Crystal; Space group; Method; Remark; Enthalpy of mixing ΔH_mix from the Imm2 end members InSbSeTe2 and AsSbSeTe2 [meV per atom]
InAsSb2Se2Te4; No. 44; GGA-PBEsol; doubtful: the cell and its end members may not have kept one structure; 28.18